Calculated properties

V3PtN in Pm-3m by RPA@r2SCAN => E_f -0.84 eV atom⁻¹
CsAgHgSe₂ in I-4m2 by hybrid DFT (HSE06) => volume per atom 29.8 A^3/atom
Na₂ThSnS₄ in P2/m by PET-MAD-S 1.6 (machine-learned potential) => K0 42 GPa
Ga₂Te₃ in I4₁md by hybrid DFT (HSE06) (remark: doubtful: it includes the strain energy of another functional's geometry) => E_f -0.42 eV atom⁻¹; vs lab value: Ga2Te3 (F-43m): formation enthalpy = -199 kJ/mol, or -0.4125 eV/atom (298 K, calorimetry)
SrFe₂S₄ in I4/m by SevenNet-l3i5 (machine-learned potential) => lowest q = 0 optical phonon frequency ν_opt (minus sign if imaginary) 19.90 1/cm
rock-salt InN by DFT (PBEsol) => density of states within about 0.4 eV of the Fermi energy 0.144 states/eV per atom
Y2LiSb4 in P-4m2, on the lattice of Y2ZnSb4 by DFT (r2SCAN) => electron-phonon resistivity at 300 K 28.8 μΩ cm
LaFeNiSi₂ in I-4m2 by PBEsol+SOC => density of states within about 0.2 eV of the Fermi energy 0.814 states/eV per atom